{"formula": "HfTiO4", "sg": "Pmn21", "case": "at 2 GPa", "xc": "DFT (PBE)", "calculated bandgap [eV]": 2.13, "measured": "HfTiO4 (orthorhombic, Pbcn): optical gap 3.42 eV (film, as deposited, indirect allowed transition, XPS Hf:Ti 0.48:0.52, optical absorption)"}